| compound | symmetry | method | net magnetization [Bohr magnetons per atom] |
|---|---|---|---|
| cubic Rh3Sb4U3 | I-43d | GGA-PBE | 0.1 |